Simulation summary

With PBEsol, we obtain for YGa3 (Pm-3m) an atomic volume of 18.6 Å3/atom. Calculations on RbLuPo2 (R-3m) with HSE06 yield an atomic volume of 39.2 Å3/atom. With HSE06, we obtain for Mg2Pd3AuZn10 (Cm) an atomic volume of 15.7 Å3/atom. Calculations on LuAg5 (C2/m) with r2SCAN yield an atomic volume of 18.6 Å3/atom. With LDA, we obtain for ZrTe2 (zirconium(IV) telluride) (C2/m) an atomic volume of 25.6 Å3/atom. Calculations on SrCuP (P-6m2) with PET-OMat-S (machine-learned potential) yield an atomic volume of 21.0 Å3/atom. With r2SCAN, we obtain for Na4Zn2TiSnS2Se6 (Cm) an atomic volume of 24.7 Å3/atom. With PBEsol, we obtain for Sc3InCr2O12 (Amm2) an atomic volume of 11.7 Å3/atom.